Computed values

r²SCAN+rVV10//rev-vdW-DF2 predicts that the reaction Ir(acac)3* → Ir(acac)2* + acac* on Ir(111) precovered with 1.2 acac per nm² (1.61 nm² cell, acac: acetylacetonate) (remark: the same calculation in rev-vdW-DF2 missed its lab check on clean surfaces' barriers; the barrier may be far too high, as the path may not begin at the reactant's lowest pose; DFT didn't follow the whole path) has a barrier height from the adsorbed reactant to the transition state of 1.37 eV.
optB88-vdW//rev-vdW-DF2 predicts that transfer of the cyclic CCHCHCHCH ligand from adsorbed Rh(cyclo[CCHCHCHCH])(CH2CHCHCH2) to the Rh(111) surface, giving Rh(CH2CHCHCH2)* and cyclo[CCHCHCHCH]* (remark: the same calculation in rev-vdW-DF2 missed its lab check; the top lies below the separated reactants or products) has a barrier height from the adsorbed reactant to the transition state of 0.89 eV.